Formula; Symmetry; Case; Theory; Remark; Result
magnesium chromium gallium sulfide (MgCrGaS4); Imma; V(Mg)^{×}, 28-atom supercell; GGA-PBEsol; -; "cell spin magnetic moment 10 μB; maximum atom-resolved spin moment 2.456 μB"
tetragonal platinum(II) sulfide; -; Si(S), 1-in-16 replacement; TPSS; doubtful: the moment doesn't fit the electron count, so bands are partly filled on this k-mesh; "cell spin magnetic moment 0.983 μB; maximum atom-resolved spin moment 0.076 μB"
lanthanum cobalt nitride (LaCoN3); C2/m; Fe(Co), x_Fe = 8.33%; WC; -; "cell spin magnetic moment 1 μB; maximum atom-resolved spin moment 1.052 μB"
Cd2HgS2Se; I-4m2; As(S), 1-in-10 replacement; HSE06 hybrid DFT; doubtful; cell spin magnetic moment 1 μB
zirconium titanium tin sulfide (ZrTiSnS6); P3m1; Sn(i)^{×}, 36-atom supercell; r2SCAN+D3(BJ); doubtful: the moment doesn't fit the electron count, so bands are partly filled on this k-mesh; "cell spin magnetic moment 0.666 μB; maximum atom-resolved spin moment 0.070 μB"
scandium zinc rhodium oxide (ScZnRhO4); Imma; Ru(Rh), 1-in-4 replacement; r2SCAN+rVV10; -; "cell spin magnetic moment 1 μB; maximum atom-resolved spin moment 0.720 μB"
CsRbHgSn intermetallic; Amm2; V(Hg)^{×}, 32-atom supercell; GGA-PBEsol; doubtful; "cell spin magnetic moment 0.280 μB; maximum atom-resolved spin moment 0.038 μB"
HfSnS4; P3m1; Nb substituting for Hf (site 1 of 2), 1 in 6; r2SCAN+D3(BJ); -; "cell spin magnetic moment 1 μB; maximum atom-resolved spin moment 0.597 μB"